| formula | case | theory | remark | result |
|---|---|---|---|---|
| the gas-phase reaction GeCl3(NSi2H6) → GeCl3 + NSi2H6 | NSi2H6: disilylamido | ωB97M-V//PBE0-D3(BJ) | not checked against measurements | bond dissociation enthalpy at 298 K 372.0 kJ/mol; free energy change ΔG for the reaction at 298 K, 1 bar 312 kJ/mol; free energy change ΔG for the reaction at 500 K, 1 bar 271 kJ/mol; free energy change ΔG for the reaction at 700 K, 1 bar 231 kJ/mol |
| gas-phase reaction GaMe3(NH3) → GaMe3 + NH3 | - | ωB97M-V//PBE0-D3(BJ) | this method missed its lab check | bond dissociation enthalpy at 298 K 64.6 kJ/mol; free energy change ΔG for the reaction at 298 K, 1 bar 22 kJ/mol; free energy change ΔG for the reaction at 500 K, 1 bar -6 kJ/mol; free energy change ΔG for the reaction at 700 K, 1 bar -33 kJ/mol |
| the gas-phase reaction B(NEtMe)3 → B(NEtMe)2 + NEtMe | - | r²SCAN-D4//PBE0-D3(BJ) | not checked against measurements | bond dissociation enthalpy at 298 K 413.3 kJ/mol |
| the gas-phase reaction Mg(SiH3)2 → Mg(SiH3) + SiH3 | - | ωB97M(2)//PBE0-D3(BJ) | not checked against measurements | bond dissociation enthalpy at 298 K 241.5 kJ/mol |